Crystal  Space group  Method  Refractive index n along [100] at λ = 589 nm  Refractive index for 589 nm light polarised parallel to the b-axis  n (E ∥ c, λ = 589 nm)
Sr3O2(PO4)  Cmc21  r²SCAN shifted to the HSE06 gap  1.69  1.67  2.80